According to r2SCAN, Au at the Σ17 (530)[001] symmetric tilt grain boundary in bcc Mo (one solute atom per 0.87 nm²) (remark: this method missed its lab check) has a segregation energy from a substitutional site in bulk Mo (negative if bound) (most stable site) of -1.16 eV.